First-principles data

Compound & Symmetry & Theory & Net moment [μB per atom] \\
\hline
TlGaTe2 & I4/mcm & r2SCAN+rVV10 & 0.00 \\
HfZr$_2$C$_3$ & P$\bar{3}$m1 & DFT-r2SCAN & 0.00 \\
KCuZnTe$_2$ & Cm & r2SCAN+rVV10 & 0.00 \\
LiFeAlH6 & R3 & DFT-r2SCAN & 0.00 \\
cubic perovskite YAlO3 & Pm-3m & DFT-HSE06 & 0.00 \\
AlI$_3$ & C2/m & DFT-r2SCAN & 0.00 \\
BiSbTe$_3$ & R3m & r2SCAN+rVV10 & 0.00 \\
ilmenite-type CuVO$_3$ & R$\bar{3}$ & r2SCAN+U & 0.00 \\